Simulation summary

We ran LDA on K$_{3}$RbSeTe (space group R3m, No. 160) and found that its volume per atom is 39.3 A^3/atom.
We ran r2SCAN on TaSi$_{4}$C$_{5}$ (space group P3m1, No. 156) and found that its volume per atom is 11.1 A^3/atom.
We ran PBEsol on CaWSe$_{2}$O$_{2}$ (space group I4$_{1}$, No. 80) (remark: doubtful: the cell and its end members may not have kept one structure) and found that its mixing enthalpy with respect to I41/a CaWO$_{4}$ and I41/a CaWSe$_{4}$ is 160.5 meV/atom.
When BAl$_{3}$N$_{2}$As$_{2}$ (space group P3m1, No. 156) is calculated with PBEsol, the volume per atom is 14.2 A^3/atom.
When Ga5Al3TeSe7 (space group P3m1) (-0.75% biaxial strain in the (0001) plane) is calculated with PET-OMat-S+D3(BJ) (machine-learned potential), the minimum optical phonon frequency ω$_{min}$ at the Γ point (imaginary modes negative) is 11.67 cm⁻¹.
We ran LDA on ZrTi3C4 (space group I4/mmm) and found that its DOS within ~0.2 eV of E$_{F}$ is 0.153 states/eV per atom.
When Mg$_{2}$SeTe (space group R-3m, No. 166) is calculated with PBEsol, the m$_{h}$* (harmonic average over directions) is 0.297 m₀, the shear modulus (VRH average) is 37.43 GPa, the Hill-averaged Young's modulus is 92.10 GPa, the E − E(P3m1) is -16.11 meV/atom and the Poisson's ratio (Hill) is 0.230.
We ran HSE06 on Na2O (space group Pnma) and found that its calculated band gap E$_{g}$ is 3.47 eV.